First-principles data

formula	symmetry	method	calculated band gap [eV]
Ti₁₆N₁₅	P4/mmm, no. 123	r2SCAN meta-GGA	0.00